First-principles data

HSE06 run on Li2PbGeS3Se [Cc] finished: calculated band gap = 2.89 eV
MVS run on CuAl2O4 [Fd-3m], +0.5% uniaxial strain along [001] finished: calculated band gap = 0.00 eV
GW (G0W0 from r2SCAN) run on CsAuSe₂ [P4/mbm, no. 127] finished: calculated band gap = 2.26 eV
HSE06 run on Cs2NaSbO4 [I-4], at 1 GPa finished: calculated band gap = 4.58 eV
revTPSS run on PdNi₃Au₃In₃ [P3m1, no. 156] finished: calculated band gap = 0.00 eV
HSEsol run on β-Zn₂V₂O₇ finished: calculated band gap = 3.84 eV
r2SCANh run on MgCrF₅ [C2/c, no. 15], udud magnetic order finished: calculated band gap = 4.45 eV
evGW0@r2SCAN run on Hg₂TeS [P1, no. 1], +3.6% strain applied along the [100] axis finished: calculated band gap = 1.47 eV